Simulation summary

crystal & space group & system & functional & remark & result \\
\hline
GaN & P63mc & basal 30° Shockley partial, Burgers vector 1/3⟨1-100⟩, line along ⟨11-20⟩, glide plane (0001), core structure: Ga core: glide set, with its core atoms paired along the line; N core: glide set, unreconstructed, dipole array with cores 15 Å apart & r²SCAN & not checked against measurements & prelogarithmic energy factor 0.198 eV/Å; mean dislocation formation volume per unit length for the Ga and N cores 1.3 Å³/Å \\
ZnTe & F$\bar{4}$3m, No. 216 & 90° Shockley partials, Burgers vector b = 1/6⟨112⟩, ξ = ⟨110⟩, glide on (111), lowest-energy core configuration among those tried, dipole supercell, d$_{core}$–core = 20 Å & r²SCAN & not checked against measurements & prelogarithmic energy factor 0.110 eV/Å; mean dislocation formation volume per unit length for the Te and Zn cores 0.4 Å³/Å \\
BAs & F-43m & Frank partial of vacancy type, Burgers vector 1/3⟨111⟩, line along ⟨110⟩, fault plane (111), core structure: 5/7 ring, with every atom fourfold, dipole array with cores 14 Å apart & r²SCAN & not checked against measurements & prelogarithmic energy factor 0.612 eV/Å; mean dislocation formation volume per unit length for the As and B cores 2.4 Å³/Å \\
InP & F$\bar{4}$3m, No. 216 & Frank partial bounding an intrinsic stacking fault, Burgers vector b = 1/3⟨111⟩, dislocation line ∥ ⟨110⟩, stacking fault plane (111), most stable core found, periodic dipole array, core–core distance 18 Å & r²SCAN & not checked against measurements & prelogarithmic energy factor 0.290 eV/Å; mean dislocation formation volume per unit length for the In and P cores 2.1 Å³/Å \\
CdTe & F$\bar{4}$3m, No. 216 & undissociated 60° dislocation, Burgers vector b = 1/2⟨110⟩, ξ = ⟨110⟩, glide on (111), lowest-energy core configuration among those tried, dipole supercell, d$_{core}$–core = 22 Å & r²SCAN & not checked against measurements & prelogarithmic energy factor 0.210 eV/Å; mean dislocation formation volume per unit length for the Cd and Te cores -0.7 Å³/Å \\
AlAs & F-43m & 90° Shockley partial, Burgers vector 1/6⟨112⟩, line along ⟨110⟩, glide plane (111), core structure: glide set, with the single-period reconstruction, dipole array with cores 20 Å apart & r²SCAN & not checked against measurements & prelogarithmic energy factor 0.161 eV/Å; mean dislocation formation volume per unit length for the Al and As cores -0.2 Å³/Å \\
AlSb & F-43m & Frank partial of interstitial type, Burgers vector 1/3⟨111⟩, line along ⟨110⟩, fault plane (111), lowest core structure found, dipole array with cores 23 Å apart & r²SCAN & not checked against measurements & prelogarithmic energy factor 0.286 eV/Å; mean dislocation formation volume per unit length for the Al and Sb cores 0.8 Å³/Å \\
ZnO & P6$_{3}$mc, No. 186 & 90° Shockley partial on (0001), dislocation with 1/3⟨1-100⟩ Burgers vector on the (0001) slip plane, line parallel to ⟨11-20⟩, core configuration of lowest energy found, periodic dipoles with 15 Å between cores & r²SCAN & not checked against measurements & prelogarithmic energy factor 0.120 eV/Å; mean dislocation formation volume per unit length for the O and Zn cores 0.5 Å³/Å \\